Simulation summary

Calculations on Ni3C [R-3c] (+2.4% biaxial strain in the (0001) plane, other dimensions held) with DFT-HSE06 yield a lowest zone-centre optic mode frequency (negative when imaginary) of 129.4 cm⁻¹.
With DFT-r2SCAN, we obtain for rhombohedral Ba4 Sr1 Te5 [R3̄m, no. 166] (ε_[0001] = +1.2%, uniaxial) a mean atomic volume of 42.9 Å³ per atom.